Task: estimate the r²SCAN result for Na2Mn2S3 (C2/c, no. 15).
Answer: shear modulus of elasticity 19 GPa and E-modulus 49 GPa

Task: estimate the r2SCAN+rVV10 result for BeSn2N2 (P-4m2, no. 115).
Answer: magnetization M 0.0 μB per atom